Simulation summary

According to HSE06, an O vacancy in beta-Ga2O3 (energetically preferred configuration in each charge state) (remark: not checked against measurements) has a relaxation volume (charge 0) of -2.4 Å³, a slope of the formation energy with tensile biaxial strain in the (001) plane (charge 0) of 83 meV/% and a slope of the formation energy with tensile strain under uniaxial stress along [100] (charge 0) of -44 meV/%.
According to rev-vdW-DF2, the reaction CH3CH2C(O)CHCCHC* → CH3CH2C(O)CHCCC* + H* on Ir(211) (remark: not checked against measurements) has a reaction energy (each species adsorbed separately) of 0.17 eV.
At the PBEsol on r2SCAN+rVV10 geometries level, a shorted capacitor of wurtzite GaN (0001) between Pd(111) electrodes (8 cation planes thick, fcc Pd strained to fit the film, abrupt single-domain model) (remark: the same calculation in r2SCAN+rVV10 missed its lab check; includes any change in the interface's bonding) shows a change in the electron barrier on polarization switching (pointing away from the electrode minus toward it) of 0.21 eV.
At the HSE06-D3//r2SCAN+rVV10 level, F(ads) on bare InP(110), atomic adsorption (adsorbate loading of 0.68 per nm²) (remark: the same calculation in r2SCAN+rVV10 missed its lab check) shows an adsorption energy (negative if bound) of -3.12 eV and an adsorption energy (against half a free F2 molecule) of -2.35 eV.
According to RPBE//rev-vdW-DF2, the surface reaction CHCCHO(ads) + O(ads) → CHCCO(ads) + OH(ads) on Cu(111) has an activation barrier from the separately adsorbed reactants of 0.88 eV.
According to ωB97M-V//ωB97X-D3(BJ), the gas-phase dissociation InMeBr2⁻ → InBr2⁻ + CH3 (remark: not checked against measurements) has a dissociation energy at 0 K of 0.99 eV.
According to r2SCAN + T-matrix and Boltzmann transport, Al on Si's site in diamond cubic Si [Fd-3m] (charge -1, no free-carrier scattering, 1e20 defects/cm³) (remark: this method missed its lab check on dopants that give free carriers) has a lattice thermal conductivity at 200 K of 227 W/(m K), a lattice thermal conductivity at 400 K of 98.8 W/(m K) and a lattice thermal conductivity at 600 K of 62.9 W/(m K).
At the r2SCAN+rVV10 level, the reaction O-H* + Si(nPr)(OMe)3 → O-Si(nPr)(OMe)2* + MeOH (first ligand exchange) on hydroxylated α-cristobalite SiO2(101) with 4.9 single silanols per nm² (periodic surface cell, 1.63 nm²) shows a zero-point correction to the activation barrier (from the adsorbed state) of -0.14 eV, a zero-point correction to the transition-state energy (relative to the separated reactants) of -0.12 eV, a zero-point correction to the adsorption energy before reaction of 0.02 eV and a zero-point correction to the reaction energy (from the separated reactants to the separated products) of -0.03 eV.